DFT results

Cu2CdGeSe3S (Cm) / HSE06 / calculated band-gap energy 1.06 eV
Mg4Te3Se (P-4m2), (113) surface / r2SCAN+rVV10 / surface energy 0.57 J m-2